Calculations on the gas-phase dissociation AlEt2 → AlEt + C2H5 with PBE0-D3(BJ)//ωB97X-D3(BJ) (remark: not checked against measurements) yield a bond dissociation energy at 0 K of 1.74 eV.